crystal	functional	remark	vibrational thermal conductivity at 300 K [W/(m K)]
amorphous B$_{12}$Cr$_{5}$Fe$_{37}$Ni$_{36}$Si$_{10}$ alloy	DFT (r2SCAN)	a learned potential made the glass; some cells are partly ordered; this method failed its lab check	0.88